Computed values

Crystal	Space group	Case	Method	Specific surface energy [J m⁻²]
Mn2Nb5O4(101) surface	I4/mmm, #139	no spin	r²SCAN	2.41